Simulation summary

Ir3Te4Se4 (P-1) was studied in r²SCAN, where its density of electronic states g(E) within roughly 0.4 eV on either side of the Fermi level equals 0.315 states/eV per atom.